DFT results

fluorinated monoclinic HfO2(-111) surface (18.3 F/nm²), surface F atom (bonded to 3 Hf; 3.6 Å below the adsorbate-free surface's top heavy atom; one of 2 alike) beside intact adsorbed NMe3, surface coverage 0.76 nm⁻² | r2SCAN ΔSCF on r2SCAN+rVV10 geometries (remark: its lab check passed, but had no case like this; the surface is metastable, as it has a lower form; a bond of the surface opens) | core-level F 1s binding energy (from the vacuum level of the adsorbate-free surface, calibrated to one measured line): 692.84 eV